First-principles data

Within a fit to the RPA's screening (on r2SCAN's bands), MgZrO3 (R-3) is found to have a screening parameter of 1.43 Å⁻¹.
ordered In0.75Ga0.25P (P-43m) was studied in a fit to the RPA's screening (on r2SCAN's bands), where its screening parameter equals 1.20 Å⁻¹.
Within a fit to the RPA's screening (on r2SCAN's bands), AgInGeSe4 (I-4) is found to have a screening parameter of 1.19 Å⁻¹.
Within a fit to the RPA's screening (on r2SCAN's bands), Ca2In2S5 (P-3m1) is found to have a screening parameter of 1.22 Å⁻¹.